Calculated properties

compound	functional	remark	result
GeO2 (100) [P4_2/mnm]/PrBr3 (11-20) [P6_3/m] heterostructure	r2SCAN+rVV10 with HSE06 band edges	4f levels left out	valence-band edge of GeO2 above that of PrBr3 -1.82 eV; conduction-band edge of GeO2 above that of PrBr3 -2.38 eV
Cr3Si–Si (111) interface, with segregated In	r2SCAN with HSE06 band edges	this method failed its lab check	Schottky barrier Φn 0.37 eV; Schottky barrier Φp 0.74 eV